First-principles data

crystal & system & theory & remark & result \\
\hline
clean W(110) & reaction [C5H14NSi]* + Si(OH)(OtBu)3 → OH* + [C5H14NSi]Si(OtBu)3* (Si(OH)(OtBu)3 = tris(tert-butoxy)(hydroxy)silane) at a full inhibitor layer of (dimethylamino)trimethylsilane (bound by SiMe3(NMe2) → SiC5H14N* + ½ H2; 2.0 per nm²), less one molecule per cell,, 1.48 nm² supercell, gas pressure 10 Pa & transition-state theory on r2SCAN+rVV10 & not checked against measurements; from a constrained structure, not a true saddle; with estimated vibrations & base-10 logarithm of the Arrhenius A factor for reaction from the adsorbed precursor state in s⁻¹ at 250 °C 11.5; log10(k/s⁻¹) from the adsorbed state at 250 °C -23.4 \\
bare Mo(110) & reaction [C4H10O3P]* + Mo(PhEt)2 → [C4H10O3P]Mo(PhEt)* + PhEt (Mo(PhEt)2 = bis(ethylbenzene)molybdenum) at a full inhibitor layer of butylphosphonic acid (bound by BuPO3H2 → PC4H10O3* + ½ H2; 5.9 per nm²), less one molecule per cell,, 1.54 nm² cell, gas at 10 Pa & transition-state theory on r2SCAN+rVV10 & not checked against measurements; from a constrained structure, not a true saddle; its electronic state is in doubt; the reference layer relaxed to a lower form; with estimated vibrations & log10(k/s⁻¹) from the adsorbed state at 250 °C -37.6 \\
non-crystalline HfO2 with 6.7 surface OH groups per square nanometer & dicarbonyl(cyclopentadienyl)cobalt adsorbed, cell footprint 1.19 nm² & transition-state theory on rev-vdW-DF2//r2SCAN+rVV10 & not checked against measurements; one patch of a glass that a learned potential made & Arrhenius E_a for molecular desorption at 250 °C 0.68 eV; log10 of the molecular desorption rate constant in s⁻¹ at 150 °C 9.8; log10 of the molecular desorption rate constant in s⁻¹ at 250 °C 11.4; log10 of the molecular desorption rate constant in s⁻¹ at 350 °C 12.4; log10 of the molecular desorption rate constant in s⁻¹ at 450 °C 13.1 \\
Ru(0001) surface covered by a quarter monolayer of oxygen on hcp sites in a (2×2) pattern & bis(ethylcyclopentadienyl)ruthenium adsorbed on a full inhibitor layer of aniline (bound by aniline → C6H6N* + ½ H2; 4.0 per nm²), cell footprint 1.76 nm² & optB88-vdW//r2SCAN+rVV10 & not checked against measurements & ΔE_ads for the molecularly adsorbed state (negative = stable) -0.85 eV \\
bare C54 TiSi2(001) surface & reaction Mo(PhEt)2 → C16H19Mo* + H* (by C-H scission; Mo(PhEt)2 = bis(ethylbenzene)molybdenum), cell footprint 1.57 nm² & r2SCAN+rVV10 & this method missed its lab check on barriers; a higher saddle may lie on the way; crowded by its periodic images; the adsorbed molecule has a nearly broken bond; the slab has a lower form & activation barrier from the adsorbed state 0.42 eV \\
amorphous Al2O3 with 7.2 OH per nm², carrying the product of O-H* + MoCp2H2 → O-MoH2(C5H5)* + CpH & H2 adsorbed, 1.11 nm² cell & transition-state theory on rev-vdW-DF2//r2SCAN+rVV10 & not checked against measurements; one patch of a glass that a learned potential made; the slab has a lower form & Arrhenius E_a for molecular desorption at 250 °C 0.01 eV; log10 of the molecular desorption rate constant in s⁻¹ at 150 °C 12.7; log10 of the molecular desorption rate constant in s⁻¹ at 250 °C 12.7; log10 of the molecular desorption rate constant in s⁻¹ at 350 °C 12.7; log10 of the molecular desorption rate constant in s⁻¹ at 450 °C 12.7 \\
amorphous WO3 with 4.1 OH per nm² (a model of tungsten's native oxide) & reaction O-[C6H11]* + MoO2Cl2 → O-MoOCl2(O[C6H11])* at a full inhibitor layer of 3-hexyne (bound by hexyne + H* → C6H11*; 2.7 per nm²), less one molecule per cell,, 1.46 nm² cell & r2SCAN+rVV10 & one patch of a glass that a learned potential made & Bader atomic charge of the C atom taking part in the reaction, at the transition state 0.78 e; Bader atomic charge of the Mo atom taking part in the reaction, at the transition state 2.62 e \\
wurtzite CoO(0001) with 5.7 bridging OH per nm² (a model of cobalt's native oxide), carrying the product of O-H* + RuCpEt(CO)2 → O-RuEt(CO)2* + CpH & reaction RuEt(CO)2* + H2 → RuH(CO)2* + C2H6, 1.40 nm² cell & r2SCAN+rVV10 & not checked against measurements & E(adsorbed products) − E(separated reactants) -0.92 eV; E(separated products) − E(separated reactants) -0.58 eV; reaction energy for desorption of the gaseous product 0.33 eV \\
amorphous MoO3 with 4.1 OH/nm² (model of the native oxide on Mo) & MoCl5 adsorbed on a full inhibitor layer of bis(dimethylamino)dimethylsilane (bound by SiMe2(NMe2)2 + H* → SiC4H12N* + C2H7N; 2.0 per nm²), less one molecule per cell,, cell footprint 1.46 nm² & rev-vdW-DF2//r2SCAN+rVV10 & not checked against measurements; it binds more strongly between the inhibitors; one patch of a glass that a learned potential made & ΔE_ads for the molecularly adsorbed state (negative = stable) -1.24 eV \\
clean Ir(111) & HfCl4 adsorbed on a full inhibitor layer of butanethiol (bound by BuSH → C4H9S* + ½ H2; 5.7 per nm²), 1.59 nm² supercell, gas pressure 10 Pa & transition-state theory on rev-vdW-DF2//r2SCAN+rVV10 & not checked against measurements; with estimated vibrations & log10 of the equilibrium fractional coverage of the molecular (non-dissociated) precursor state at 250 °C, ignoring its reactions -11.3 \\
Cu2O(100) with 5.6 bridging OH per nm² (a model of copper's native oxide), carrying the product of MoCp2H2 → MoH(C5H5)2* + H* & reaction MoH(C5H5)2* + H2 → MoH2(C5H5)* + CpH, 1.43 nm² supercell, gas pressure 10 Pa & transition-state theory on r2SCAN+rVV10 & not checked against measurements & log10 of the net rate per site in s⁻¹ at 150 °C, for this reaction in the absence of competing ones -20.5; log10 of the net rate per site in s⁻¹ at 250 °C, for this reaction in the absence of competing ones -16.1; log10 of the net rate per site in s⁻¹ at 350 °C, for this reaction in the absence of competing ones -13.1; log10 of the net rate per site in s⁻¹ at 450 °C, for this reaction in the absence of competing ones -10.9 \\
bare Cu(111) & inhibitor layer of dichlorodimethylsilane (bound by SiMe2Cl2 → SiC2H6Cl* + Cl*), 1.48 nm² cell, 0.7 molecules per nm² & r2SCAN+rVV10 & this layer may not form & mean interatomic distance of the Si-Cu bonds to the surface 2.48 Å; mean interatomic distance of the Cl-Cu bonds to the surface 2.54 Å; mean Q_Bader of a molecule's largest adsorbed fragment -0.04 e; Δμ per cell vs. the uninhibited surface (positive for positive end outward) 0.22 e Å \\
bare Co(0001) & H2 adsorbed on a full inhibitor layer of acetylacetone (enol) (bound by Hacac → C5H7O2* + ½ H2; 2.7 per nm²), 1.47 nm² cell & RPBE//r2SCAN+rVV10 & r2SCAN+rVV10 missed its lab check on layers' densities and losses & ΔE_ads for the molecularly adsorbed state (negative = stable) 0.08 eV \\
alpha-cristobalite SiO2(101) with 4.9 surface NH2 sites/nm² & reaction N-H* + MoOCl4 → N-MoOCl3* + HCl, 1.63 nm² supercell, gas pressure 10 Pa & transition-state theory on optB88-vdW//r2SCAN+rVV10 & r2SCAN+rVV10 missed its lab check on sticking probabilities; the adsorbed by-product has given its proton to another atom; the slab has a lower form; the surface is metastable, as it has a lower form & log10 of the back-reaction rate constant in s⁻¹ at 250 °C 4.8 \\
bare W-terminated (0001) surface of WC & (cyclopentadienyl)tris(dimethylamido)hafnium adsorbed, cell footprint 0.88 nm² & rev-vdW-DF2//r2SCAN+rVV10 & not checked against measurements & ΔE_ads for the molecularly adsorbed state (negative = stable) -3.16 eV \\
TiN(111) surface with a full O monolayer at bulk-continuation N sites, one in three O present as O-H & reaction O-H* + Ru(cymene)(chd) → O-Ru(cymene)(chd·H)* (Ru(cymene)(chd) = (1,3-cyclohexadiene)(p-cymene)ruthenium), cell footprint 0.93 nm² & optB88-vdW//r2SCAN+rVV10 & not checked against measurements & E(adsorbed products) − E(separated reactants) -1.11 eV \\
clean Pt(111) & reaction C4H9S* + H2O → BuSH + OH* at a full inhibitor layer of butanethiol (bound by BuSH → C4H9S* + ½ H2; 5.4 per nm²), cell footprint 1.67 nm² & rev-vdW-DF2//r2SCAN+rVV10 & r2SCAN+rVV10 missed its lab check on layers' densities and losses; the reference surface relaxed to a lower form & activation barrier from the adsorbed state 1.84 eV; E_TS − E(separated reactants) 1.68 eV; E(adsorbed products) − E(separated reactants) 1.66 eV; E(separated products) − E(separated reactants) 1.93 eV; reaction energy for desorption of the gaseous product 0.27 eV \\
clean NiAl(110) surface & reaction HfCl4 → HfCl3* + Cl* at a full inhibitor layer of butanethiol (bound by BuSH → C4H9S* + ½ H2; 6.5 per nm²), less one molecule per cell,, 0.92 nm² supercell, gas pressure 10 Pa & transition-state theory on rev-vdW-DF2//r2SCAN+rVV10 & not checked against measurements; the product can fall back, so it assumes a further step that takes 1 s; the reference layer relaxed to a lower form; with estimated vibrations & log10 of the net rate per site in s⁻¹ at 150 °C, for this reaction in the absence of competing ones -16.2; log10 of the net rate per site in s⁻¹ at 250 °C, for this reaction in the absence of competing ones -13.8; log10 of the net rate per site in s⁻¹ at 350 °C, for this reaction in the absence of competing ones -13.4 \\
Si(110), with one H on each top Si atom & GeCl4 adsorbed, 1.25 nm² cell, gas at 10 Pa & transition-state theory on HSE06-D3(BJ)//r2SCAN+rVV10 & not checked against measurements & log10 of the equilibrium fractional coverage of the molecular (non-dissociated) precursor state at 250 °C, ignoring its reactions -8.5 \\
clean RuO2(110) surface & HfCl4 adsorbed on a full inhibitor layer of aniline (bound by aniline → C6H6N* + H*; 1.7 per nm²), 1.18 nm² supercell, gas pressure 10 Pa & transition-state theory on r2SCAN+rVV10 & not checked against measurements; r2SCAN+rVV10's magnetism here may be an artefact; with estimated vibrations & log10 of the equilibrium fractional coverage of the molecular (non-dissociated) precursor state at 250 °C, ignoring its reactions 0.0 \\
amorphous Si3N4 with 4.3 NH2 and 4.3 NH per nm² & reaction C2H2N3* + H2O → triazole + OH* at a full inhibitor layer of 1,2,4-triazole (bound by triazole + NH2* → C2H2N3* + NH3; 3.4 per nm²), 1.16 nm² cell, gas at 10 Pa & transition-state theory on r2SCAN+rVV10 & this method missed its lab check on layers' densities and losses; a higher saddle may lie on the way; a lower path may exist; its edge-sharing tetrahedra may be unusually reactive; one patch of a glass that a learned potential made; the loss may only thin the layer; the slab has a lower form & log10 of the net rate per site in s⁻¹ at 150 °C, for this reaction in the absence of competing ones -18.1; log10 of the net rate per site in s⁻¹ at 250 °C, for this reaction in the absence of competing ones -14.6; log10 of the net rate per site in s⁻¹ at 350 °C, for this reaction in the absence of competing ones -12.3; log10 of the net rate per site in s⁻¹ at 450 °C, for this reaction in the absence of competing ones -10.6 \\
non-crystalline InGaZnO4 with 6.9 surface OH groups per square nanometer & MoF6 adsorbed, 1.16 nm² supercell, gas pressure 10 Pa & transition-state theory on ωB97M-V//r2SCAN+rVV10 & not checked against measurements; a lower, reacted state exists; includes a rearrangement of the surface; one patch of a glass that a learned potential made; the slab has a lower form & log10 of the equilibrium fractional coverage of the molecular (non-dissociated) precursor state at 250 °C, ignoring its reactions 0.0 \\